Computed values

Within DFT (PBEsol), a neutral C vacancy in hexagonal WC (space group P-6m2) (36-atom cell) is found to have an average displacement of first-nearest-neighbor atoms away from the defect site of 0.017 Å and a largest displacement of a host atom of 0.026 Å.
A neutral vacant yttrium site (VY) in trigonal Al2YGe2 (space group P-3m1) (30 atoms per supercell) was studied in DFT (PBEsol), where its average displacement of first-nearest-neighbor atoms away from the defect site equals -0.099 Å and its largest displacement of a host atom equals 0.109 Å.
A neutral carbon-on-silicon antisite (CSi) (site 2 of 4) in trigonal MoSi4C5 (space group P3m1) (40 atoms per supercell) was studied in DFT (r2SCAN), where its average displacement of first-nearest-neighbor atoms away from the defect site equals -0.171 Å and its largest displacement of a host atom equals 0.202 Å.
A neutral arsenic-on-indium antisite (AsIn) in orthorhombic Ga2In2P3As (space group Cmm2) (32 atoms per supercell) was studied in DFT (r2SCAN), where its average displacement of first-nearest-neighbor atoms away from the defect site equals -0.008 Å and its largest displacement of a host atom equals 0.106 Å.
Within DFT (PBEsol), a neutral vacant sulfur site (VS) (site 2 of 5) in trigonal HgCd5S5Se (space group P3m1) (36 atoms per supercell) is found to have an average displacement of first-nearest-neighbor atoms away from the defect site of -0.363 Å and a largest displacement of a host atom of 1.160 Å.
A neutral vacant molybdenum site (VMo) (site 3 of 3) in orthorhombic ReMo3Te8 (space group Pmm2) (24 atoms per supercell) was studied in r²SCAN+rVV10, where its average displacement of first-nearest-neighbor atoms away from the defect site equals -0.070 Å and its largest displacement of a host atom equals 0.230 Å.
A neutral vacant nickel site (VNi) in rhombohedral NiPdSi4 (space group R-3m) (24 atoms per supercell) was studied in DFT (PBEsol), where its average displacement of first-nearest-neighbor atoms away from the defect site equals -0.055 Å and its largest displacement of a host atom equals 0.342 Å.
Within DFT (PBE), a neutral niobium-on-lithium antisite (NbLi) in ferroelectric lithium metaniobate (space group R3c) (40 atoms per supercell) is found to have an average displacement of first-nearest-neighbor atoms away from the defect site of -0.001 Å and a largest displacement of a host atom of 0.158 Å.
A neutral vacant chromium site (VCr) in rhombohedral CuCrSe2 (copper chromium diselenide) (space group R3m) (28 atoms per supercell) was studied in DFT (LDA), where its average displacement of first-nearest-neighbor atoms away from the defect site equals 0.006 Å and its largest displacement of a host atom equals 0.157 Å.
Within DFT (PBEsol), a neutral Te vacancy (next to 4 Zn) in CdHg2Zn2Te5 (space group Imm2) (30-atom cell) is found to have an average displacement of first-nearest-neighbor atoms away from the defect site of -0.065 Å and a largest displacement of a host atom of 1.576 Å.
Within DFT (PBEsol), a neutral vacant silicon site (VSi) in β-trisilicon tetranitride (28 atoms per supercell) is found to have an average displacement of first-nearest-neighbor atoms away from the defect site of 0.107 Å and a largest displacement of a host atom of 0.157 Å.
A neutral vacant tellurium site (VTe) in monoclinic Ge4SSe2Te (space group Pm) (32 atoms per supercell) was studied in r²SCAN+rVV10, where its average displacement of first-nearest-neighbor atoms away from the defect site equals -0.535 Å and its largest displacement of a host atom equals 0.612 Å.